1. low-density amorphous InGaZnO$_{4}$ (4.75 g/cm³), O atom (bonded to 2 In and 2 Zn; 3.66 Å from the defect) at an O vacancy holding one H (charge -1; as H on metal; the missing O was bonded to 2 In and 1 Zn; nearest metals In at 1.4 Å, In at 2.4 Å, Zn at 2.6 Å, Ga at 3.1 Å and In at 3.7 Å): DFT (r2SCAN) (remark: such values missed their lab check; a learned potential made the glass; metals trap two of the electrons, and in HSE06 such forms are almost never as stable as charge +1) quadrupole coupling C_Q of ¹⁷O 2.43 MHz, field-gradient asymmetry η 0.41